Simulation summary

As dangling bond backed by one each of As, Ga and In, with an OH group added, near the interface of Al2O3 on As-terminated In0.5Ga0.5As(001), 1.3 Å inside In0.5Ga0.5As from interface 2, where its bottom As-terminated (001) surface meets Al2O3 by TASK (remark: one site in one model; one charge is only metastable; a lower structure may be missing; the passivant also bonds to other atoms; the passivant doesn't stay bonded at the defect; the defect moves or rebonds away from this site; its depth differs with its charge; the same calculation in HSE06 missed its lab check) → Et − Ev (0/-2), In0.5Ga0.5As -0.12 eV